First-principles data

Within LDA, perovskite CaTiO3 with 6 Zr for Ti in 8 formula units (one quasi-random cell, stress-free, space group P21, pseudocubic axes a ≤ b ≤ c, single domain at 0 K and fixed strain) (remark: the same calculation in r2SCAN+rVV10 missed its lab check; the cell is polar, so this may be a frozen ferroelectric's response; r2SCAN+rVV10 overestimates undoped CaTiO3's permittivity) is found to have a mean static permittivity of 39.9, a static permittivity along a of 36.3, a static permittivity along b of 39.5 and a static permittivity along c of 44.0. Ge-substituted Hf$_{0.5}$Zr$_{0.5}$O$_2$ with the tetragonal P42/nmc structure and an Ge cation fraction of 6.25% (stress-free, one quasi-random Hf15Zr15Ge2O64 cell) was studied in r²SCAN (remark: the same calculation in r2SCAN+rVV10 missed its lab check; the cell is held, and may deform if free; functionals disagree widely), where its mean static permittivity (at fixed strain) equals 80.1, its lowest principal static permittivity (at fixed strain) equals 18.5, its middle principal static permittivity (at fixed strain) equals 66.4 and its highest principal static permittivity (at fixed strain) equals 155.4. Within LDA, tetragonal P42/nmc ZrO$_2$ with Gd substituting 12.5% of the cation sites and charge-compensating vacancies on 3.12% of the O sites (stress-free, one quasi-random Zr28Gd4O62 cell) (remark: the same calculation in r2SCAN+rVV10 missed its lab check; the cell is held, and may deform if free) is found to have a mean static permittivity (at fixed strain) of 34.3, a lowest principal static permittivity (at fixed strain) of 27.3, a middle principal static permittivity (at fixed strain) of 36.0 and a highest principal static permittivity (at fixed strain) of 39.7. Ce-substituted Hf$_{0.5}$Zr$_{0.5}$O$_2$ with the tetragonal P42/nmc structure and an Ce cation fraction of 3.12% (stress-free, one quasi-random Zr16Hf15CeO64 cell) was studied in r²SCAN (remark: the same calculation in r2SCAN+rVV10 missed its lab check; functionals disagree widely), where its mean static permittivity (at fixed strain) equals 76.9, its lowest principal static permittivity (at fixed strain) equals 18.2, its middle principal static permittivity (at fixed strain) equals 101.3 and its highest principal static permittivity (at fixed strain) equals 111.1. (Sc, W) co-doped anatase TiO$_2$ (2 Sc_Ti + 1 W_Ti in 16 f.u.) (lowest arrangement found, stress-free, space group P-4m2, the ideal anatase cell's axes a ≤ b, single domain at 0 K and fixed strain) was studied in LDA (remark: the same calculation in r2SCAN+rVV10 missed its lab check; functionals give different space groups), where its mean static permittivity equals 51.6, its static permittivity along a equals 65.9, its static permittivity along b equals 65.9 and its static permittivity along c equals 23.0. Within LDA, P21/c Hf$_{0.5}$Zr$_{0.5}$O$_2$ with 6.25% of the cations replaced by La, charge-balanced by O vacancies at 1.56% site concentration (clamped to the polar phase's (111) plane at +2% biaxial strain, in its own lowest orientation, one quasi-random Hf15Zr15La2O63 cell) (remark: not checked against measurements) is found to have a mean static permittivity (at fixed strain) of 20.2, a static permittivity normal to the film (at fixed strain, with its long axis at about 55° to the film's normal, its twofold axis at about 55° to the film's normal and the normal within its obtuse angle) of 20.6, a mean optical permittivity of 5.28, a lowest principal static permittivity (at fixed strain) of 17.5, a middle principal static permittivity (at fixed strain) of 21.0 and a highest principal static permittivity (at fixed strain) of 22.2. tetragonal P42/nmc HfO$_2$ with In substituting 6.25% of the cation sites and charge-compensating vacancies on 1.56% of the O sites (clamped to the polar phase's (111) plane at +2% biaxial strain, in its own lowest orientation, one quasi-random Hf30In2O63 cell) was studied in r²SCAN (remark: the same calculation in r2SCAN+rVV10 missed its lab check; the tetragonal cell is distorted, and is tetragonal only on average), where its mean static permittivity (at fixed strain) equals 35.0, its static permittivity normal to the film (at fixed strain, with its fourfold axis at about 55° to the film's normal) equals 33.3, its lowest principal static permittivity (at fixed strain) equals 19.1, its middle principal static permittivity (at fixed strain) equals 34.4 and its highest principal static permittivity (at fixed strain) equals 51.7. tetragonal (P42/nmc) Hf0.25Zr0.75O2 with Ge on 6.25% of the cation sites (stress-free, one quasi-random Zr23Hf7Ge2O64 cell) was studied in r2SCAN+rVV10 (remark: this method missed its lab check; the cell is held, and may deform if free), where its mean static permittivity (at fixed strain) equals 44.4, its lowest principal static permittivity (at fixed strain) equals 18.8, its middle principal static permittivity (at fixed strain) equals 53.5 and its highest principal static permittivity (at fixed strain) equals 61.0. P21/c ZrO$_2$ with 6.25% of the cations replaced by Cr, charge-balanced by O vacancies at 1.56% site concentration (stress-free, one quasi-random Zr30Cr2O63 cell) was studied in LDA, where its mean static permittivity (at fixed strain) equals 19.2, its lowest principal static permittivity (at fixed strain) equals 16.2, its middle principal static permittivity (at fixed strain) equals 19.8 and its highest principal static permittivity (at fixed strain) equals 21.7. perovskite SrTiO3 ((001) film clamped to the lattice of BaSnO3, space group Ima2, pseudocubic axes a ≤ b, single domain at 0 K and fixed strain) was studied in LDA (remark: the same calculation in r2SCAN+rVV10 missed its lab check; the cell is polar, so this may be a frozen ferroelectric's response; omits the quantum motion that keeps real SrTiO3 non-polar), where its mean static permittivity equals 31.0, its static permittivity normal to the film equals 34.9, its static permittivity along a equals 29.1, its static permittivity along b equals 29.1 and its static permittivity along c equals 34.9. Within PBEsol, Al-doped rutile TiO$_2$ with 2 Al replacing Ti and 1 O vacancy per 8 formula units (lowest arrangement found, (101) film clamped to the lattice of SnO2, space group P1, the ideal rutile cell's axes, single domain at 0 K and fixed strain) (remark: the same calculation in r2SCAN+rVV10 missed its lab check; the cell is polar, so this may be a frozen ferroelectric's response; undoped rutile TiO2 comes out much too soft) is found to have a mean static permittivity of 57.7, a static permittivity normal to the film of 70.9, a static permittivity along a of 35.5, a static permittivity along b of 39.4 and a static permittivity along c of 98.1. a superlattice of alternating rutile TiO$_2$ and SiO$_2$ layers in the (001) orientation (3 and 1 cation planes in turn, stress-free, space group Amm2, the ideal rutile cell's axes a ≤ b, single domain at 0 K and fixed strain) was studied in LDA (remark: the same calculation in r2SCAN+rVV10 missed its lab check; the cell is polar, so this may be a frozen ferroelectric's response; undoped rutile TiO2 comes out much too soft), where its mean static permittivity equals 55.3, its static permittivity normal to the layers equals 85.2, its static permittivity along a equals 40.3, its static permittivity along b equals 40.3 and its static permittivity along c equals 85.2. Within HSE06, P42/nmc tetragonal ZrO$_2$ containing 3.12% barium and 6.25% tantalum on the metal sites (stress-free, one quasi-random Zr29Ta2BaO64 cell) (remark: the same calculation in r2SCAN+rVV10 missed its lab check; the tetragonal cell is distorted, and is tetragonal only on average) is found to have a mean static permittivity (at fixed strain) of 38.0, a lowest principal static permittivity (at fixed strain) of 18.9, a middle principal static permittivity (at fixed strain) of 31.9 and a highest principal static permittivity (at fixed strain) of 63.1. tetragonal P42/nmc HfO$_2$ with Ba substituting 6.25% of the cation sites and charge-compensating vacancies on 3.12% of the O sites (stress-free, one quasi-random Hf30Ba2O62 cell) was studied in HSE06 (remark: the same calculation in r2SCAN+rVV10 missed its lab check; the tetragonal cell is distorted, and is tetragonal only on average), where its mean static permittivity (at fixed strain) equals 26.5, its lowest principal static permittivity (at fixed strain) equals 22.1, its middle principal static permittivity (at fixed strain) equals 26.8 and its highest principal static permittivity (at fixed strain) equals 30.4. Within LDA, tetragonal (P42/nmc) HfO2 with Zr on 25% of the cation sites, with the dopants filling adjacent cation planes in turn, normal to the polar phase's a axis (stress-free, Hf24Zr8O64 cell) (remark: the same calculation in r2SCAN+rVV10 missed its lab check; functionals disagree widely) is found to have a mean static permittivity (at fixed strain) of 51.6, a lowest principal static permittivity (at fixed strain) of 18.6, a middle principal static permittivity (at fixed strain) of 67.2 and a highest principal static permittivity (at fixed strain) of 69.0. Within r²SCAN, lutetium-doped Hf$_{0.5}$Zr$_{0.5}$O$_2$ in the polar Pca2_1 phase, Lu on 6.25% of cation sites with compensating V_O on 1.56% of O sites (stress-free, one quasi-random Hf15Zr15Lu2O63 cell) is found to have a mean static permittivity (at fixed strain) of 23.3, a static permittivity along the long axis a (at fixed strain) of 20.2, a static permittivity along b (at fixed strain) of 24.8 and a static permittivity along the polar axis c (at fixed strain) of 24.8. a superlattice of alternating rutile TiO$_2$ and HfO$_2$ layers in the (110) orientation (2 and 1 cation planes in turn, stress-free, space group P-1, the ideal rutile cell's axes a ≤ b, single domain at 0 K and fixed strain) was studied in r2SCAN+rVV10 with PBEsol's Born charges and ε∞ (remark: this method missed its lab check; the rutile cell can't hold a distortion that may lower it; undoped rutile TiO2 comes out much too soft), where its mean static permittivity equals 76.1, its static permittivity normal to the layers equals 59.8, its static permittivity along a equals 44.8, its static permittivity along b equals 45.9 and its static permittivity along c equals 138. Within r2SCAN+rVV10 with PBEsol's Born charges and ε∞, RP-phase Sr$_3$Ti$_2$O$_7$ with 2 Zr_Ti per 2 f.u. (lowest arrangement found, stress-free, space group P21/m, the ideal Ruddlesden-Popper cell's axes a ≤ b, single domain at 0 K and fixed strain) (remark: this method missed its lab check; functionals disagree on whether it's polar; its symmetry isn't settled) is found to have a mean static permittivity of 45.6, a static permittivity along a of 57.2, a static permittivity along b of 57.2 and a static permittivity along c of 22.6. Within PBEsol, monoclinic ZrO$_2$ of space group P21/c doped with Gd (12.5% of cation sites) and Ge (6.25% of cation sites), compensated by vacancies on 3.12% of O sites (stress-free, one quasi-random Zr26Gd4Ge2O62 cell) is found to have a mean static permittivity (at fixed strain) of 19.9, a lowest principal static permittivity (at fixed strain) of 17.4, a middle principal static permittivity (at fixed strain) of 20.3 and a highest principal static permittivity (at fixed strain) of 21.9. the Ruddlesden-Popper phase Ca$_2$ZrO$_4$ ((001) film at +2% biaxial strain, space group Pbca, the ideal Ruddlesden-Popper cell's axes a ≤ b, single domain at 0 K and fixed strain) was studied in LDA (remark: not checked against measurements), where its mean static permittivity equals 23.3, its static permittivity normal to the film equals 14.0, its static permittivity along a equals 28.0, its static permittivity along b equals 28.0 and its static permittivity along c equals 14.0. Within LDA, Si:HfO$_2$, monoclinic P21/c, with Si on 3.12% of cation sites and uncompensated V_O on 3.12% of O sites (stress-free, one quasi-random Hf31SiO62 cell) (remark: not checked against measurements) is found to have a mean static permittivity (at fixed strain) of 18.2, a mean optical permittivity of 5.35, a lowest principal static permittivity (at fixed strain) of 14.5, a middle principal static permittivity (at fixed strain) of 18.1 and a highest principal static permittivity (at fixed strain) of 22.0. rutile TiO$_2$ ((001) film clamped to the lattice of MoO2, space group I-4, the ideal rutile cell's axes a ≤ b, single domain at 0 K and fixed strain) was studied in LDA (remark: the same calculation in r2SCAN+rVV10 missed its lab check; undoped rutile TiO2 comes out much too soft), where its mean static permittivity equals 63.5, its static permittivity normal to the film equals 94.3, its static permittivity along a equals 48.0, its static permittivity along b equals 48.0 and its static permittivity along c equals 94.3. Within PBEsol, tetragonal (P42/nmc) ZrO2 with Ce on 9.38% of the cation sites (stress-free, one quasi-random Zr29Ce3O64 cell) (remark: the same calculation in r2SCAN+rVV10 missed its lab check) is found to have a mean static permittivity (at fixed strain) of 46.9, a lowest principal static permittivity (at fixed strain) of 22.4, a middle principal static permittivity (at fixed strain) of 55.8 and a highest principal static permittivity (at fixed strain) of 62.5. Within HSE06, m-phase Hf$_{0.5}$Zr$_{0.5}$O$_2$ (P21/c) containing lanthanum at 3.12% and tantalum at 3.12% of all cations (stress-free, one quasi-random Hf15Zr15LaTaO64 cell) is found to have a mean static permittivity (at fixed strain) of 18.9, a lowest principal static permittivity (at fixed strain) of 15.8, a middle principal static permittivity (at fixed strain) of 19.4 and a highest principal static permittivity (at fixed strain) of 21.4. an anatase TiO$_2$ supercell of 8 formula units with 2 Ti replaced by Al and 2 Li added interstitially (lowest arrangement found, stress-free, space group P-4m2, the ideal anatase cell's axes a ≤ b, single domain at 0 K and fixed strain) was studied in PBEsol (remark: the same calculation in r2SCAN+rVV10 missed its lab check), where its mean static permittivity equals 97.1, its static permittivity along a equals 133, its static permittivity along b equals 133 and its static permittivity along c equals 25.4. Within PBEsol, yttrium-doped HfO$_2$ in the polar Pca2_1 phase, Y on 6.25% of cation sites with compensating V_O on 1.56% of O sites ((001) film at 0% biaxial strain, one quasi-random Hf30Y2O63 cell) (remark: not checked against measurements) is found to have a mean static permittivity (at fixed strain) of 22.3, a static permittivity normal to the film (at fixed strain) of 23.0, a mean optical permittivity of 5.06, a static permittivity along the long axis a (at fixed strain) of 19.8, a static permittivity along b (at fixed strain) of 24.1 and a static permittivity along the polar axis c (at fixed strain) of 23.0. a (001) superlattice of rock-salt MgO and BeO (3 and 1 cation planes in turn, stress-free, space group Pmc21, pseudocubic axes a ≤ b, single domain at 0 K and fixed strain) was studied in LDA (remark: not checked against measurements; functionals disagree over twofold along one direction; functionals give different space groups; r2SCAN+rVV10 misses the rise in permittivity seen in real (Be,Mg)O films), where its mean static permittivity equals 18.1, its static permittivity normal to the layers equals 34.6, its static permittivity along a equals 9.74, its static permittivity along b equals 9.93 and its static permittivity along c equals 34.6. aluminum-doped ZrO$_2$ in the polar Pca2_1 phase, Al on 18.8% of cation sites with compensating V_O on 4.69% of O sites (stress-free, one quasi-random Zr26Al6O61 cell) was studied in r2SCAN+rVV10 (remark: the polar phase is strongly distorted), where its mean static permittivity (at fixed strain) equals 25.5, its static permittivity along the long axis a (at fixed strain) equals 19.7, its static permittivity along b (at fixed strain) equals 26.0 and its static permittivity along the polar axis c (at fixed strain) equals 30.9. P21/c ZrO$_2$ with 12.5% of the cations replaced by In, charge-balanced by O vacancies at 3.12% site concentration (stress-free, one quasi-random Zr28In4O62 cell) was studied in HSE06, where its mean static permittivity (at fixed strain) equals 18.6, its lowest principal static permittivity (at fixed strain) equals 16.2, its middle principal static permittivity (at fixed strain) equals 19.0 and its highest principal static permittivity (at fixed strain) equals 20.5. Within r2SCAN+rVV10 with PBEsol's Born charges and ε∞, (La, N) co-substituted perovskite SrHfO$_3$ (1 La on Sr sites and 1 N on O sites per 8 formula units) (lowest arrangement found, stress-free, space group Pm, pseudocubic axes a ≤ b ≤ c, single domain at 0 K and fixed strain) (remark: this method missed its lab check) is found to have a mean static permittivity of 29.3, a static permittivity along a of 29.0, a static permittivity along b of 28.8 and a static permittivity along c of 30.2. Within PBEsol, polar orthorhombic HfO$_2$ (space group Pca2_1) with 12.5% of the cations replaced by Sc and 12.5% by Ta (stress-free, one quasi-random Hf24Sc4Ta4O64 cell) is found to have a mean static permittivity (at fixed strain) of 23.5, a static permittivity along the long axis a (at fixed strain) of 21.1, a static permittivity along b (at fixed strain) of 26.0 and a static permittivity along the polar axis c (at fixed strain) of 23.5. Within LDA, polar orthorhombic (Pca21) ZrO2 with Al on 3.12% of the cation sites and F on 1.56% of the anion sites (stress-free, one quasi-random Zr31AlO63F cell) is found to have a mean static permittivity (at fixed strain) of 24.3, a static permittivity along the long axis a (at fixed strain) of 20.6, a static permittivity along b (at fixed strain) of 26.3 and a static permittivity along the polar axis c (at fixed strain) of 26.0.